First-principles data

| crystal | theory | remark | P-wave velocity VP [km/s] | vT [km/s] |
|---|---|---|---|---|
| a-Si-Al-B-O-N (cation ratio Si:Al:B = 66:17:17, N/(N+O) = 0.54) | r2SCAN+rVV10 | a learned potential made the glass | 8.25 | 4.74 |